When Zr₃C₂ (space group P-3m1) is calculated with PET-MAD-S 1.6 (machine-learned potential), the lowest optical phonon at the zone centre (negative if imaginary) is 118.0 cm⁻¹.